{"compound": "two-atom system of uncharged Ne and Xe in free space", "system": "lowest-lying state found, measured from the free-atom dissociation limit", "method": "scalar-relativistic r²SCAN", "remark": "this method missed its lab check on noble gases' repulsion below 80 eV", "V(r = 0.5 Å) [eV]": 1050.1, "V(r = 0.6 Å) [eV]": 613.1, "V(r = 0.7 Å) [eV]": 383.5, "V(r = 0.8 Å) [eV]": 241.4, "V(r = 0.9 Å) [eV]": 151.0, "V(r = 1 Å) [eV]": 95.72}
{"compound": "two-atom system of uncharged Ni and Br in free space", "system": "lowest-lying state found, measured from the free-atom dissociation limit", "method": "scalar-relativistic CCSD(T)", "remark": "not checked against measurements", "V(r = 1.5 Å) [eV]": 6.375, "V(r = 1.6 Å) [eV]": 2.427, "V(r = 1.8 Å) [eV]": -1.636, "V(r = 2 Å) [eV]": -3.051}
{"compound": "two-atom system of uncharged Cr and Zn in free space", "system": "lowest-lying state found, measured from the free-atom dissociation limit", "method": "scalar-relativistic r²SCAN", "remark": "not checked against measurements", "V(r = 0.25 Å) [eV]": 7777.8, "V(r = 0.3 Å) [eV]": 5031.7, "V(r = 0.35 Å) [eV]": 3440.6, "V(r = 0.4 Å) [eV]": 2442.2, "V(r = 0.45 Å) [eV]": 1689.1, "V(r = 0.5 Å) [eV]": 1186.1}
{"compound": "an isolated pair of neutral Zn and Re atoms", "system": "lowest electronic state found, relative to the separate atoms", "method": "scalar-relativistic PBE0", "remark": "not checked against measurements; lacks spin-orbit coupling, which matters here", "V(r = 1 Å) [eV]": 163.4, "V(r = 1.1 Å) [eV]": 103.1, "V(r = 1.2 Å) [eV]": 66.05, "V(r = 1.3 Å) [eV]": 43.09, "V(r = 1.4 Å) [eV]": 28.38, "V(r = 1.5 Å) [eV]": 18.67}
{"compound": "two-atom system of uncharged Ar and Tc in free space", "system": "lowest-lying state found, measured from the free-atom dissociation limit", "method": "scalar-relativistic LDA", "remark": "not checked against measurements", "V(r = 0.6 Å) [eV]": 803.0, "V(r = 0.7 Å) [eV]": 489.1, "V(r = 0.8 Å) [eV]": 301.0, "V(r = 0.9 Å) [eV]": 183.3, "V(r = 1 Å) [eV]": 114.8, "V(r = 1.1 Å) [eV]": 73.73}
{"compound": "two-atom system of uncharged Ne and Ge in free space", "system": "lowest-lying state found, measured from the free-atom dissociation limit", "method": "scalar-relativistic CCSD(T)", "remark": "not checked against measurements", "V(r = 1.1 Å) [eV]": 30.07, "V(r = 1.2 Å) [eV]": 18.69, "V(r = 1.3 Å) [eV]": 11.89, "V(r = 1.4 Å) [eV]": 7.737, "V(r = 1.5 Å) [eV]": 5.145, "V(r = 1.6 Å) [eV]": 3.485}
{"compound": "an isolated pair of neutral Na and V atoms", "system": "lowest electronic state found, relative to the separate atoms", "method": "scalar-relativistic r²SCAN", "remark": "not checked against measurements; r2SCAN's free V atom has a configuration that isn't the lowest in CCSD(T)", "V(r = 2.2 Å) [eV]": 0.206, "V(r = 2.4 Å) [eV]": -0.257, "V(r = 2.6 Å) [eV]": -0.511}
{"compound": "two-atom system of uncharged He and Pt in free space", "system": "lowest-lying state found, measured from the free-atom dissociation limit", "method": "scalar-relativistic CCSD(T)", "remark": "not checked against measurements", "V(r = 0.35 Å) [eV]": 700.5, "V(r = 0.4 Å) [eV]": 492.6, "V(r = 0.45 Å) [eV]": 352.3, "V(r = 0.5 Å) [eV]": 255.7}
{"compound": "two-atom system of uncharged Mg and Hf in free space", "system": "lowest-lying state found, measured from the free-atom dissociation limit", "method": "scalar-relativistic CCSD(T)", "remark": "not checked against measurements; lacks spin-orbit coupling, which matters here; less sure, as one determinant describes the pair poorly", "V(r = 2.4 Å) [eV]": 0.710, "V(r = 2.6 Å) [eV]": 0.496}
{"compound": "an isolated pair of neutral B and Xe atoms", "system": "lowest electronic state found, relative to the separate atoms", "method": "scalar-relativistic LDA", "remark": "not checked against measurements", "V(r = 2.8 Å) [eV]": -0.247, "V(r = 3 Å) [eV]": -0.225}
{"compound": "an isolated pair of neutral H and La atoms", "system": "lowest electronic state found, relative to the separate atoms", "method": "scalar-relativistic r²SCAN", "remark": "not checked against measurements; r2SCAN's free La atom has a configuration that isn't the lowest in CCSD(T)", "V(r = 1 Å) [eV]": 12.91, "V(r = 1.1 Å) [eV]": 7.741, "V(r = 1.2 Å) [eV]": 4.331, "V(r = 1.3 Å) [eV]": 2.031, "V(r = 1.4 Å) [eV]": 0.362, "V(r = 1.5 Å) [eV]": -0.812}
{"compound": "two-atom system of uncharged Kr and Bi in free space", "system": "lowest-lying state found, measured from the free-atom dissociation limit", "method": "scalar-relativistic ωB97M-V", "remark": "not checked against measurements; lacks spin-orbit coupling, which matters here", "V(r = 3 Å) [eV]": 0.534, "V(r = 3.25 Å) [eV]": 0.231, "V(r = 3.5 Å) [eV]": 0.089, "V(r = 3.75 Å) [eV]": 0.027}